Simulation summary

| formula | case | functional | remark | core-level C 1s binding-energy shift (relative to C bonded to 2 H, N and C in gaseous NEt3) [eV] |
|---|---|---|---|---|
| HfO2(-111) (monoclinic, hydroxylated, 2.3 terminal OH nm⁻² + 2.3 bridging OH nm⁻²) | C atom (bonded to 2 H, N and C; one of 3 alike) of intact adsorbed NEt3, surface coverage 0.76 nm⁻² | PBEsol ΔSCF on r²SCAN+rVV10 geometries | not checked against measurements | -0.54 |